Calculated properties

Calculations on the Pd$_\text{Au}^{×}$ defect in Pd$_{9}$Ni$_{2}$Au (P4/mmm) (48-site supercell, all Δμ = 0 relative to the elemental phases) with MACE-MPA-0 (machine-learned potential) yield a formation energy E$_{f}$ of 0.1 eV.
Calculations on a (110)-oriented Rh$_{5}$AgIn$_{4}$ surface (P4/mmm) (9.0 Å thick) with HSE06 yield a theoretical VBM–CBM gap of 0.0 eV.
Calculations on the (010) surface of TiVO4 (P21/m) (7.3 Å film) with r2SCAN yield a magnetic moment per atom of 0.2 μB per atom.
With PBEsol, we obtain for the Pb$_\text{Ag}$ defect in LaAu$_{10}$Ag$_{2}$ (P$\bar{1}$) (substituted fraction x = 1/4) a N(E) within ~0.4 eV of E$_{F}$ of 0.348 states/eV per atom.
With r2SCAN, we obtain for Fe substituting for Al (site 1 of 2) in In2AlAs3 (Pm) (1 in 4) a cell spin magnetic moment of 5 μB and a maximum local spin moment of 3.672 μB.
Calculations on the As$_\text{S}$ defect (next to 2 Mo and 1 V) in ZrMo$_{2}$VS$_{8}$ (Pmm2) (substituted fraction x = 1/16) with LDA (remark: doubtful: it includes the strain energy of another functional's geometry) yield a substitution energy of 1.8 eV.
With r2SCAN-L, we obtain for the V$_\text{Zr}^{×}$ defect in ZrPd$_{2}$Sb (P6$_{3}$/mmc) (32-atom supercell) a N(E) within ~0.4 eV of E$_{F}$ of 0.585 states/eV per atom.
Calculations on a (111)-oriented Ti$_{3}$In surface (Pm$\bar{3}$m) (7.1 Å thick) with HSE06 yield a N(E) within ~0.2 eV of E$_{F}$ of 1.181 states/eV per atom.
Calculations on Rb$_{2}$CdGe (Cmcm) with r2SCAN yield a lattice parameter a of 11.02 Å, a b of 8.359 Å and a cell length c of 6.491 Å.
Calculations on the V$_\text{Nb}^{×}$ defect (14-fold site) in Nb$_{8}$Pd (I4/mmm) (27-site supercell, μ_Pd at the Pd-rich limit) with HSE06 (remark: doubtful: it includes the strain energy of another functional's geometry) yield a formation energy E$_{f}$ of 3.2 eV.
Calculations on V$_{2}$WRh (P4/mmm) with SevenNet-0 (machine-learned potential) (remark: without LO-TO splitting) yield an ω$_{max}$(Γ) of 239 cm^-1.
Calculations on the Al$_\text{Ge}$ defect in Sr$_{2}$Cu$_{3}$Ga$_{4}$Ge (P$\bar{4}$m2) (substituted fraction x = 1/4) with HISS yield a N(E) within ~0.4 eV of E$_{F}$ of 0.314 states/eV per atom.
Calculations on titanium(I) fluoride (TiF) (R$\bar{3}$m) with MS-PBEl yield a N(E) within ~0.2 eV of E$_{F}$ of 0.325 states/eV per atom and a mean magnitude of the group velocity on the Fermi surface of 1.676 10⁵ m/s.
Calculations on Ca3Pt4Ga2 (C2/m) with TM (remark: doubtful: it includes the strain energy of another functional's geometry) yield an enthalpy of formation of -0.8 eV/atom.
With EAM (force field), we obtain for NiCu3Al6 (P3m1) a wavenumber of the lowest-lying optical phonon at the Brillouin zone centre (negative if imaginary) of 46.10 cm^-1.
With r2SCAN, we obtain for a neutral S-on-Pb antisite in PbSnSSe (P21/m) (32-atom cell, from the pure elements) a formation energy E$_{f}$ of 2.5 eV.
With BEEF-vdW, we obtain for BaSrTl4S4 (P2/m) a bulk modulus K of 12 GPa.
With LDA, we obtain for a (010)-oriented SrPdNiGa$_{5}$ surface (Imm2) (7.1 Å thick) (remark: doubtful: it includes the strain energy of another functional's geometry) a surface energy γ of 1.3 J/m2.
Calculations on a (110) slab of silver metaborate (AgBO$_{2}$) (I$\bar{4}$2d) (4.9 Å thick) with HSE06 yield a theoretical VBM–CBM gap of 3.0 eV.
Calculations on the Ni$_\text{Ru}$ defect (next to 4 Al, 1 Pt, 5 Ru and 4 Ti) in TiRu$_{2}$Pt$_{2}$Al$_{3}$ (P4mm) (substituted fraction x = 1/8) with HSE06 yield a N(E) within ~0.4 eV of E$_{F}$ of 0.213 states/eV per atom.
With r2SCAN, we obtain for Co$_{2}$Ni$_{3}$ (R$\bar{3}$m) a theoretical VBM–CBM gap of 0.0 eV.
Calculations on a (100)-oriented ZrCoBC surface (P4/nmm) (10.1 Å thick) with r2SCAN yield a work function of 4.4 eV.
Calculations on MnPdCoNi$_{5}$ (Amm2) with r2SCAN yield a mean interatomic distance between cobalt and its 12 nearest neighbouring atoms of 2.535 Å.
Calculations on Fr$_{2}$GeAs$_{2}$ (Ibam) with HISS yield a theoretical VBM–CBM gap of 1.5 eV.
With r2SCAN, we obtain for the Se$_\text{Te}$ defect in CuAlSTe (Cc) (substituted fraction x = 1/10) a substitution energy of -0.7 eV.
With r2SCAN+D3(BJ)-ATM, we obtain for the Zr$_\text{Al}$ defect (site 2 of 2) in calcium monoaluminate (CaAl$_{2}$O$_{4}$) (P2$_{1}$/m) (substituted fraction x = 1/8) a cell spin magnetic moment of 1 μB.
Calculations on a (001)-oriented PtCu$_{3}$Zn surface (C2/m) (16.5 Å thick) with r2SCAN yield a N(E) within ~0.2 eV of E$_{F}$ of 0.337 states/eV per atom.
With r2SCAN, we obtain for the (010) surface of Ge6TeSe5 (Cm) (11.9 Å film) an ionisation energy of 5.1 eV.
With r2SCAN, we obtain for a (10$\bar{1}$0)-oriented TaNiGa surface (P$\bar{6}$2m) (10.9 Å thick) an average nearest-neighbour interatomic distance of 2.438 Å, a vertical distance between the film's topmost and bottommost nuclei of 9.426 Å and a minimum nearest-neighbour distance of 2.343 Å.
Calculations on the Cu$_\text{i}^{×}$ defect in CuGa$_{4}$Al (I4/mcm) (24-site supercell, all Δμ = 0 relative to the elemental phases) with r2SCAN yield a formation energy E$_{f}$ of 0.5 eV.
Calculations on a sheet of germanium(II) iodide (GeI$_{2}$) (P6$_{3}$mc) (1-layer slab) with MS0 yield an electron band mass of 0.25 m_0.
With HISS, we obtain for the (010) surface of Sr2Ga2Ge (C2/m) (8.4 Å film) a theoretical VBM–CBM gap of 0.0 eV.